Computed values

We ran HSE on cubic potassium metaniobate (under uniaxial strain of +1% in the [001] direction) and found that its strong-absorption onset (α = 10 μm⁻¹) is 3.700 eV, its optical reflectance for 589 nm light is 15.16 %, its refractive index at 589 nm is 2.275, its optical constant k at λ = 589 nm is 0.000 and its refractive index at 193 nm is 2.142. Experimentally, unstrained KNbO3 (Amm2) has a refractive index of 2.21 (single crystal).
When auric chloride (AuCl3) (P2_1/c) (+2.25% biaxial strain parallel to (001), zero out-of-plane strain) is calculated with rev-vdW-DF2, the strong-absorption onset (α = 10 μm⁻¹) is 1.559 eV, the optical reflectance for 589 nm light is 24.22 %, the refractive index at 589 nm is 2.085, the optical constant k at λ = 589 nm is 1.220, the refractive index at 193 nm is 2.013 and the optical constant k at λ = 193 nm is 0.211.
We ran ωB97X on Zn2AgCu3Si2Te8 (C2) ((010) in-plane biaxial strain of -0.5%) and found that its strong-absorption onset (α = 10 μm⁻¹) is 5.501 eV, its optical reflectance for 589 nm light is 16.47 %, its refractive index at 589 nm is 2.366, its optical constant k at λ = 589 nm is 0.000, its refractive index at 193 nm is 3.087 and its optical constant k at λ = 193 nm is 0.830.
We ran HSE12s on ZnLi2SiS2Te2 (C2) and found that its strong-absorption onset (α = 10 μm⁻¹) is 3.493 eV, its optical reflectance for 589 nm light is 18.95 %, its refractive index at 589 nm is 2.542, its optical constant k at λ = 589 nm is 0.000, its refractive index at 193 nm is 2.415 and its optical constant k at λ = 193 nm is 1.461.
When lutetium sesquisulfide (Lu2S3) (Pnma) (lattice parameters set to Sb2S3 values) is calculated with r2SCAN+D3(BJ), the strong-absorption onset (α = 10 μm⁻¹) is 3.012 eV, the optical reflectance for 589 nm light is 23.71 %, the refractive index at 589 nm is 2.898, the refractive index at 193 nm is 2.120 and the optical constant k at λ = 193 nm is 1.926.
When NbBaSbO6 (P312) is calculated with r²SCAN, the strong-absorption onset (α = 10 μm⁻¹) is 4.179 eV, the optical reflectance for 589 nm light is 11.78 %, the refractive index at 589 nm is 2.045, the optical constant k at λ = 589 nm is 0.000, the refractive index at 193 nm is 1.937 and the optical constant k at λ = 193 nm is 0.499.
When 2H-tungsten(IV) telluride (under 1 GPa) is calculated with TM, the strong-absorption onset (α = 10 μm⁻¹) is 1.411 eV, the optical reflectance for 589 nm light is 45.35 %, the refractive index at 589 nm is 4.689, the optical constant k at λ = 589 nm is 1.399, the refractive index at 193 nm is 1.617 and the optical constant k at λ = 193 nm is 1.984.
We ran GGA-PBEsol on Mg2C3 (Pnnm) and found that its strong-absorption onset (α = 10 μm⁻¹) is 2.921 eV, its optical reflectance for 589 nm light is 24.03 %, its refractive index at 589 nm is 2.923, its optical constant k at λ = 589 nm is 0.000, its refractive index at 193 nm is 1.849 and its optical constant k at λ = 193 nm is 0.835.
We ran mBJ on ScGeIO6 (P312) (lattice parameters set to ScPbIO6 values) and found that its strong-absorption onset (α = 10 μm⁻¹) is 3.808 eV, its optical reflectance for 589 nm light is 11.74 %, its refractive index at 589 nm is 2.042, its optical constant k at λ = 589 nm is 0.000, its refractive index at 193 nm is 2.030 and its optical constant k at λ = 193 nm is 0.775.
We ran HSE03 on InSiTe3 (P-31m) ([11-20], [1-100] shear strain component = +3%) and found that its strong-absorption onset (α = 10 μm⁻¹) is 1.715 eV, its optical reflectance for 589 nm light is 35.88 %, its refractive index at 589 nm is 3.776, its optical constant k at λ = 589 nm is 0.865, its refractive index at 193 nm is 1.570 and its optical constant k at λ = 193 nm is 2.645.
We ran r2SCAN+D3(BJ) on BNH5I (Cmc2_1) and found that its strong-absorption onset (α = 10 μm⁻¹) is 5.408 eV, its optical reflectance for 589 nm light is 8.762 %, its refractive index at 589 nm is 1.841, its optical constant k at λ = 589 nm is 0.000, its refractive index at 193 nm is 2.567 and its optical constant k at λ = 193 nm is 0.381.
We ran HSEsol on SeOCl2 (P2_1/m) and found that its strong-absorption onset (α = 10 μm⁻¹) is 4.462 eV, its optical reflectance for 589 nm light is 11.24 %, its refractive index at 589 nm is 2.009, its optical constant k at λ = 589 nm is 0.000, its refractive index at 193 nm is 1.483 and its optical constant k at λ = 193 nm is 1.075.